Crystal	Space group	System	Functional	Remark	Result
monoclinic HfO2	P2_1/c, monoclinic	complex formed by Sn substituting for Hf and the Cu interstitial, charge 0, spin 1/2, about C1 symmetry, nucleus: O with 1 Cu at 2.03 Å and 3 Hf at 2.12 to 2.18 Å, 2.58 Å from the atom with the most spin	r²SCAN on HSE06 geometries	this charge is never the stable one; in a test radical the isotropic part was over 25% off the all-electron value	Fermi contact hyperfine coupling a_iso of ¹⁷O -106 MHz; anisotropic ¹⁷O hyperfine coupling constant b (A∥ = a + 2b) -13.1 MHz
α-Al2O3	-	Ru substituting for Al, charge -2, spin 1/2, about C1 symmetry, nucleus: O with 3 Al at 1.75 to 1.86 Å and 1 Ru at 2.23 Å, 2.23 Å from the atom with the most spin	DD-PBE0 on HSE06 geometries	this charge is never the stable one	Fermi contact hyperfine coupling a_iso of ¹⁷O -74.5 MHz; anisotropic ¹⁷O hyperfine coupling constant b (A∥ = a + 2b) -9.18 MHz; quadrupolar coupling constant χ of oxygen-17 2.48 MHz; local spin population from Voronoi analysis 0.062 electrons
ordered Hf0.5Zr0.5O2	Pc, monoclinic	complex formed by La substituting for Hf and the H interstitial, polar orthorhombic phase, Hf and Zr in alternate (001) planes, charge -1, spin 1/2, about C1 symmetry, nucleus: O with 2 Zr at 2.11 to 2.30 Å and 2 Hf at 2.13 to 2.20 Å, 2.3 Å from the atom with the most spin	HSE	this charge is never the stable one	Fermi contact hyperfine coupling a_iso of ¹⁷O -6.98 MHz; anisotropic ¹⁷O hyperfine coupling constant b (A∥ = a + 2b) -3.18 MHz; quadrupolar coupling constant χ of oxygen-17 -1.12 MHz; EFG asymmetry parameter η 0.70; local spin population from Voronoi analysis 0.031 electrons; l = 0 projected spin population in the atom's PAW sphere 0.001 electrons
zircon-type HfSiO4	-	complex formed by F substituting for O and an O monovacancy, charge 0, spin 1/2, about Cs symmetry, nucleus: O with 1 Si at 1.69 Å and 2 Hf at 2.11 to 2.25 Å, 1.69 Å from the atom with the most spin, mean of 2 alike	HSE	this charge is never the stable one	Fermi contact hyperfine coupling a_iso of ¹⁷O -3.02 MHz; anisotropic ¹⁷O hyperfine coupling constant b (A∥ = a + 2b) -3.50 MHz; quadrupolar coupling constant χ of oxygen-17 -3.32 MHz; EFG asymmetry parameter η 0.77; local spin population from Voronoi analysis 0.024 electrons; p-orbital spin population in the atom's PAW sphere 0.012 electrons
m-ZrO2	-	Ir substituting for Zr, charge +3, spin 2, about C1 symmetry, nucleus: O with 1 Ir at 1.98 Å and 3 Zr at 2.21 to 2.46 Å, 1.98 Å from the atom with the most spin	r²SCAN on HSE06 geometries	in a test radical the isotropic part was over 25% off the all-electron value	Fermi contact hyperfine coupling a_iso of ¹⁷O -5.59 MHz; anisotropic ¹⁷O hyperfine coupling constant b (A∥ = a + 2b) -2.93 MHz
anatase (TiO2)	-	Ni substituting for Ti, charge -2, spin 1, about D2d symmetry, nucleus: O with 2 Ti at 1.86 to 1.87 Å and 1 Ni at 2.09 Å, 2.09 Å from the atom with the most spin, mean of 2 alike	PBEsol on HSE06 geometries	-	Fermi contact hyperfine coupling a_iso of ¹⁷O -18.6 MHz; anisotropic ¹⁷O hyperfine coupling constant b (A∥ = a + 2b) -6.28 MHz; quadrupolar coupling constant χ of oxygen-17 1.47 MHz; local spin population from Voronoi analysis 0.073 electrons
beta-Ga2O3	-	complex formed by Fe substituting for Ga and S substituting for O, charge +2, spin 5/2, on the O site with 3 Ga at a mean 1.91 Å and the Ga site with 6 O at a mean 2.00 Å, about C1 symmetry, nucleus: O with 3 Ga at 1.89 to 2.07 Å and 1 Fe at 2.10 Å, 2.1 Å from the atom with the most spin	HSE	-	Fermi contact hyperfine coupling a_iso of ¹⁷O -9.15 MHz; anisotropic ¹⁷O hyperfine coupling constant b (A∥ = a + 2b) -2.29 MHz; quadrupolar coupling constant χ of oxygen-17 -2.24 MHz; EFG asymmetry parameter η 0.53; local spin population from Voronoi analysis 0.074 electrons; l = 0 projected spin population in the atom's PAW sphere 0.005 electrons
antiferrodistortive TiSrO3	-	vanadium substituting for Ti, charge -1, spin 1, about C1 symmetry, nucleus: O with 1 Ti at 1.85 Å, 1 V at 2.02 Å and 3 Sr at 2.64 to 2.76 Å, 2.02 Å from the atom with the most spin	PBEsol on HSE06 geometries	some of the distortion may be the host's own	Fermi contact hyperfine coupling a_iso of ¹⁷O 3.81 MHz; anisotropic ¹⁷O hyperfine coupling constant b (A∥ = a + 2b) 0.54 MHz; quadrupolar coupling constant χ of oxygen-17 -1.04 MHz; local spin population from Voronoi analysis 0.023 electrons